Calculated properties

KSbF6 (R-3)
functional: PBEsol
heat of formation: -2.6 eV atom⁻¹

In5Sb3As2 (C2)
functional: PBEsol+D3(BJ)
remark: doubtful: it includes the strain energy of another functional's geometry
heat of formation: 0.0 eV atom⁻¹

TiReS3Se (R3m)
functional: r2SCAN+rVV10
heat of formation: -0.9 eV atom⁻¹

InPd4BiSb2 (P1)
functional: HSE06
remark: doubtful: it includes the strain energy of another functional's geometry
heat of formation: -0.6 eV atom⁻¹

V5AlC2 (Immm)
functional: r2SCAN
heat of formation: -0.5 eV atom⁻¹

NbMoB2 (Amm2)
functional: SevenNet-0 (machine-learned potential)
heat of formation: -0.7 eV atom⁻¹

IrAl2 (Fm-3m)
functional: PBEsol
heat of formation: -0.7 eV atom⁻¹

Sr3Al3Ge2TaO14 (P321)
functional: PBEsol
heat of formation: -2.8 eV atom⁻¹

Cu2BiInSe4 (I-42m)
functional: vdW-DF3-opt2
heat of formation: -0.2 eV atom⁻¹

Au3NiIn2 (P3m1)
functional: r2SCAN
remark: doubtful: it includes the strain energy of another functional's geometry
heat of formation: 0.0 eV atom⁻¹

Ba2SrRuO6 (Fm-3m)
functional: MS-PBEl
heat of formation: -2.1 eV atom⁻¹

HgZn3S2Se2 (R3m)
functional: HSE06
heat of formation: -0.7 eV atom⁻¹